DFT (r2SCAN) gives an N dangling bond (backed by two Si) with O in place of the N near the interface of Si3N4 on the polar faces of GaN (2.5 Å into the amorphous Si3N4 from interface 2, the N face, (000-1), of GaN against Si3N4) (remark: one site in one model; one charge is only metastable; the glass itself may hold the carrier; the same calculation in HSE06 missed its lab check) a transition level above valence band of GaN (-1/-2) of 3.08 eV.

DFT (r2SCAN) predicts that oxygen vacancy (V_O) in the vicinity of the Al2SiO5/GaN(0001) interface (depth 3.0 Å in a-Al2SiO5 from interface 1 (Ga-face GaN (0001) against Al2SiO5), site coordinated by 1 Al and 1 Si) (remark: one site in one model; includes a wider rearrangement of the stack; not converged with the cell's size; a lower structure may be missing; the same calculation in HSE06 missed its lab check) has a transition level above valence band of GaN (+2/0) of 1.71 eV.

TASK predicts that an N vacancy with added Cl near the SiO2/GaN(1-100) interface (within GaN, 0.5 Å from interface no. 1) (remark: one site in one model; includes a wider rearrangement of the stack; its depth differs with its charge; the same calculation in HSE06 missed its lab check) has a transition level above valence band of GaN (+2/0) of 1.77 eV.

TASK predicts that the C_Ga centre near the interface of Al2O3-capped GaN(0001) (in the GaN, 3.3 Å away from interface 1 with Al2O3, gallium face (0001)) (remark: one site in one model; includes a wider rearrangement of the stack; involves a charge at which the stack's own anions bond to each other; an unsure charge correction; the same calculation in HSE06 missed its lab check) has a transition level above valence band of GaN (+4/+3) of 0.12 eV and a transition level above valence band of GaN (+3/+1) of 0.65 eV.

DFT (r2SCAN) predicts that an N vacancy complexed with F near the interface of coherently strained Al0.25Ga0.75N on GaN(0001) (1.0 Å into the Al0.25Ga0.75N from interface 1, the Ga face, (0001), of GaN against Al0.25Ga0.75N) (remark: one site in one model; a metastable level in HSE06; the same calculation in HSE06 missed its lab check) has a transition level above valence band of GaN (+2/+1) of 2.35 eV and a transition level above valence band of GaN (+1/0) of 1.97 eV.